DFT results

PET-OMat-S (machine-learned potential) predicts that Br(Se) in hexagonal Sc2CuS3Se (space group P-6m2, no. 187) (site fraction 1/4) (remark: doubtful: it includes the strain energy of another functional's geometry) has an energy of substitution of 0.72 eV. PET-OMat-S+D3(BJ) (machine-learned potential) gives As substituting for Se (site 6 of 6) in HfZrSnSe6 (space group P3m1) (1 in 24) an energy of substitution of 2.06 eV. r²SCAN gives Nb(W) in rhombohedral TaWMoN3 (space group R3, no. 146) ((0001)-oriented, in-plane biaxial strain of +0.75%, 1 of 4 sites doped) (remark: doubtful: it includes the strain energy of another functional's geometry) an energy of substitution of -2.52 eV. PBEsol gives Lu(Yb) in orthorhombic ytterbium dihydride (site fraction 1/16) an energy of substitution of 0.55 eV. PET-OMat-S (machine-learned potential) predicts that C(N) (next to 2 Al and 2 Ga) in orthorhombic GaAl2N3 (space group Cmc2_1, no. 36) (site fraction 1/18) has an energy of substitution of 3.72 eV. PBE predicts that Al substituting for Si in Ge5Si (space group P3m1) (1 in 4) has an energy of substitution of 0.23 eV. PBEsol gives P(Se) in pyrite-type palladium diselenide (site fraction 1/16) (remark: doubtful: it includes the strain energy of another functional's geometry) an energy of substitution of -0.20 eV. MACE-MPA-0 (machine-learned potential) gives P substituting for S in LiScS2 (space group R-3m) (1 in 26) an energy of substitution of 2.32 eV. PBE+D3(BJ) gives Pb(In) in β-indium monoselenide (site fraction 1/16) an energy of substitution of 1.14 eV. vdW-DF-C09 gives As(N) (site 1 of 2) in trigonal TaNbN (space group P31m, no. 157) (site fraction 1/9) (remark: doubtful: it includes the strain energy of another functional's geometry) an energy of substitution of 6.22 eV. PBE+D3(BJ) predicts that Sc(Sn) in hexagonal SnMoS4 (space group P-6m2, no. 187) ((0001)-oriented, in-plane biaxial strain of -2%, 1 of 4 sites doped) has an energy of substitution of -3.71 eV. MACE-MPA-0 (machine-learned potential) predicts that Br(S) in orthorhombic Mg3SSeTe (space group Imm2, no. 44) (site fraction 1/5) has an energy of substitution of 0.59 eV.